Computed values

## bare (0001) face of ruthenium, reaction HfCp(NMe2)3 → C11H22HfN3* + H* (by C-H scission; HfCp(NMe2)3 = (cyclopentadienyl)tris(dimethylamido)hafnium) at a full inhibitor layer of benzenethiol (bound by PhSH → C6H5S* + ½ H2; 1.9 per nm²), 1.57 nm² surface unit cell, gas-phase pressure of 10 Pa
transition-state theory on optB88-vdW//r²SCAN+rVV10 results
remark: not checked against measurements; the inhibitors move aside, over an unknown barrier; with estimated vibrations
activation energy of the reaction from the adsorbed state, from the local Arrhenius slope at 250 °C: 1.06 eV
lg(k/s⁻¹) for the reaction starting from the adsorbed state, 250 °C: -1.9
log10 of the backward rate constant (s⁻¹) at 250 °C: 7.3
log10 of the reaction probability per impingement at T = 250 °C: -12.2

## bare (111) face of copper, reaction Ir(MeCp)(chd) → C12H14Ir* + H* (by C-H scission; Ir(MeCp)(chd) = (1,3-cyclohexadiene)(methylcyclopentadienyl)iridium) at a full inhibitor layer of aniline (bound by aniline → C6H6N* + ½ H2; 5.4 per nm²), 1.48 nm² surface unit cell, gas-phase pressure of 10 Pa
transition-state theory on r²SCAN+rVV10 results
remark: not checked against measurements; a surface atom is drawn up, over an unknown barrier; from a constrained structure, not a true saddle; the final products' energy is unknown; with estimated vibrations
base-10 logarithm of the per-site net rate in s⁻¹ at 150 °C, assuming no competing reactions: -29.7
base-10 logarithm of the per-site net rate in s⁻¹ at 250 °C, assuming no competing reactions: -24.3
base-10 logarithm of the per-site net rate in s⁻¹ at 350 °C, assuming no competing reactions: -20.5